First-principles data

HSE06 predicts that oxygen interstitial defect in amorphous In-Ga-Zn oxide of metal composition In:Ga:Zn = 3:1:1 (where, in charge state 0, a peroxide bond joins an O lying 2.23 and 2.26 Å from two In atoms to an O lying 2.08 Å from In and 2.14 Å from Ga) (remark: a learned potential made the glass; not checked against measurements, and a related check on crystals missed; a single hole may be bound too weakly; one site in one model; includes a lasting rearrangement of the glass) has an effective electron–electron correlation energy U of -1.18 eV.